Simulation summary

1. MgCoSi2O6 (Pbca): r2SCAN+U m*h,a 20 m0, hole effective mass along c 22 m0
2. K2LiTbCl6 (P21/c): r2SCAN+rVV10 m* of holes at 16° from the c-axis 6.2 m0, effective hole mass along a direction tilted 16° from the normal to the b–c plane 7.6 m0, b-axis hole effective mass 8.5 m0